Calculated properties

Sb3Mn on amorphous ZrO2 was studied in DFT-r2SCAN (remark: a learned potential made the glass), where its metal work function after separation from the dielectric equals 4.474 eV and its unrelaxed work of separation equals 0.316 J/m2.
Within DFT-r2SCAN, a-HfO2 with a Sr3W overlayer (remark: a learned potential made the glass) is found to have a metal work function after separation from the dielectric of 2.589 eV.
a-ZrO2 with a Hf3Ba overlayer was studied in DFT-r2SCAN (remark: a learned potential made the glass), where its metal work function after separation from the dielectric equals 2.631 eV and its unrelaxed work of separation equals 2.816 J/m2.
Within DFT-r2SCAN, a-HfSiO4 with an Al3Mo overlayer (remark: a learned potential made the glass) is found to have a metal work function after separation from the dielectric of 4.205 eV and an unrelaxed work of separation of 1.023 J/m2.
Within DFT-r2SCAN, a-Al2O3 with a crystalline Zr3Ag overlayer (remark: a learned potential made the glass) is found to have a metal work function after separation from the dielectric of 3.587 eV and an unrelaxed work of separation of 3.069 J/m2.
a-Al2O3 with an Ir3Ni overlayer was studied in DFT-r2SCAN (remark: a learned potential made the glass), where its metal work function after separation from the dielectric equals 4.910 eV and its unrelaxed work of separation equals 1.444 J/m2.
a-Al2O3 with a Tl3Zr overlayer was studied in DFT-r2SCAN (remark: a learned potential made the glass), where its metal work function after separation from the dielectric equals 3.543 eV and its unrelaxed work of separation equals 0.479 J/m2.
a-HfO2 with a largely disordered NiZr overlayer, with 7 interfacial O atoms per nm² was studied in DFT-r2SCAN (remark: a learned potential made the glass), where its metal work function after separation from the dielectric equals 4.400 eV.
a-Al2O3 with a largely disordered Ca overlayer, with 7 interfacial O atoms per nm² was studied in DFT-r2SCAN (remark: a learned potential made the glass), where its metal work function after separation from the dielectric equals 2.866 eV.
Within DFT-r2SCAN, a-HfSiO4 with a crystalline Hf3ScC4 overlayer, with 4.5 interfacial O atoms per nm² (remark: a learned potential made the glass) is found to have a metal work function after separation from the dielectric of 4.272 eV.
Within DFT-r2SCAN, a-Al2O3 with a crystalline Pt3Ni overlayer, with 2 interfacial O atoms per nm² (remark: a learned potential made the glass) is found to have a metal work function after separation from the dielectric of 5.926 eV and an unrelaxed work of separation of 1.535 J/m2.
Within DFT-r2SCAN, CuPt on amorphous ZrO2 (remark: a learned potential made the glass) is found to have a metal work function after separation from the dielectric of 4.841 eV and an unrelaxed work of separation of 1.550 J/m2.